Within LDA, the ordered PbS0.5Se0.5(1 0 0) surface (P4/nmm, tetragonal) (8.6 Å thick) (remark: doubtful: it includes the strain energy of another functional's geometry) is found to have a surface energy of 0.42 J/m².